First-principles data

- La₈PdCu₂ in C2/m: r2SCAN meta-GGA mean atoms-in-molecules (AIM) basin volume for La 29.8 Å^3, mean atoms-in-molecules (AIM) basin volume for Pd 34.0 Å^3, mean atoms-in-molecules (AIM) basin volume for Cu 28.9 Å^3
- zircon-type NbBO₄: r2SCAN meta-GGA number of 4d electrons per niobium atom in filled states 2.5, mean energy of the filled niobium 4d states measured from the valence band edge -4.33 eV, number of 2p electrons per boron atom in filled states 0.9, mean energy of the filled boron 2p states measured from the valence band edge -5.51 eV, number of 2p electrons per oxygen atom in filled states 4.9, mean energy of the filled oxygen 2p states measured from the valence band edge -3.21 eV
- SrTi₂F₁₀ in C2/c: r2SCAN shifted to the HSE06 gap zero-frequency electronic refractive index 1.62, optical dielectric constant 2.61, refractive index n (λ = 589 nm) 1.64, zero-frequency electronic birefringence Δn(0) 0.035, double refraction for 589 nm light 0.038, Abbe number Vd 46
- Ta₇Mo in C2/m: r2SCAN meta-GGA shortest Ta–Mo bond length 2.75 Å, NN Ta–Ta separation 2.79 Å